Task: estimate the ωB97M-V//ωB97X-D3(BJ) result for the gas-phase dissociation PtMe3(OH)⁻ (in loosely held pieces) → PtMe2(OH)⁻ + CH3 (remark: not checked against measurements).
Answer: dissociation energy at 0 K 1.70 eV

Task: estimate the ωB97M-V//ωB97X-D3(BJ) result for the gas-phase dissociation Se(iPr)2⁺ → Se(iPr)⁺ + iPr (remark: not checked against measurements).
Answer: dissociation energy at 0 K 3.19 eV

Q: What does ωB97M-V//ωB97X-D3(BJ) give for the reaction HfF(OH)3⁺(g) → HfF(OH)2⁺(g) + OH(g) (remark: not checked against measurements)?
A: The dissociation energy at 0 K is 1.64 eV.

Task: estimate the ωB97M-V//ωB97X-D3(BJ) result for the gas-phase dissociation SiFClBrI⁺ → SiClBrI⁺ + F (remark: not checked against measurements).
Answer: dissociation energy at 0 K 3.94 eV

Q: What does ωB97M-V//ωB97X-D3(BJ) give for the gas-phase dissociation RuH2Cl⁻ → RuH2⁻ + Cl (remark: not checked against measurements)?
A: The dissociation energy at 0 K is 4.73 eV.

Q: What does ωB97M-V//ωB97X-D3(BJ) give for the dissociation of gaseous V(NH2)4⁻ into V(NH2)3 and NH2⁻ (remark: not checked against measurements)?
A: The dissociation energy at 0 K is 3.24 eV.

Q: What does ωB97M-V//ωB97X-D3(BJ) give for the gas-phase dissociation Hmmp⁺ → CH3OCH2C(CH3)OH⁺ + CH3 (parent molecule: 1-methoxy-2-methyl-2-propanol) (remark: not checked against measurements)?
A: The dissociation energy at 0 K is 0.75 eV.

Q: What does ωB97M-V//ωB97X-D3(BJ) give for the gas-phase dissociation GeCl2(thf)⁻ (in loosely held pieces) → GeCl(thf)⁻ (as loosely held pieces) + Cl (thf: tetrahydrofuran) (remark: not checked against measurements)?
A: The dissociation energy at 0 K is 4.28 eV.

Q: What does ωB97M-V//ωB97X-D3(BJ) give for the gas-phase dissociation Sn(acac)2⁺ → Sn(acac) + acac⁺ (rearranged) (acac: acetylacetonato) (remark: not checked against measurements)?
A: The dissociation energy at 0 K is 4.38 eV.

Task: estimate the ωB97M-V//ωB97X-D3(BJ) result for the gas-phase dissociation NEt3⁺ → CH3CH2N(CH2CH2)CH2CH3 + H⁺ (parent molecule: triethylamine) (remark: not checked against measurements).
Answer: dissociation energy at 0 K 10.38 eV

Task: estimate the ωB97M-V//ωB97X-D3(BJ) result for the gas-phase fragmentation [BBrI2]⁺ (rearranged structure) → Br⁺ + BI2 (remark: not checked against measurements).
Answer: dissociation energy at 0 K 6.57 eV

Task: estimate the ωB97M-V//ωB97X-D3(BJ) result for the gas-phase dissociation [(CuCl)2]⁻ (rearranged) → CuCl⁻ + CuCl (remark: not checked against measurements).
Answer: dissociation energy at 0 K 2.48 eV